First-principles data

stephanite (Ag<sub>5</sub>SbS<sub>4</sub>), silver-site vacancy (VAg), 8b site (0.19, 0.06, 0.35), under growth conditions most favorable to the defect by r2SCAN with HSE06 band edges → formation energy with the Fermi level at midgap 0.03 eV